Computed values

With r2SCAN+U+rVV10, we obtain for the tetragonal CdMnGeO4 (111) surface (P4_122) a γ_surf of 1.35 J/m^2.
With PBEsol, we obtain for the (110) surface of Be2As2O7 (Cmmm) a γ_surf of 0.43 J/m^2.
With r2SCAN, we obtain for the trigonal La5Rh3Se2 (0001) surface (P-3m1) a γ_surf of 0.82 J/m^2.
With r2SCAN, we obtain for the triclinic Tl2Sb2SeS3 (1-10) surface (P-1) a γ_surf of 0.12 J/m^2.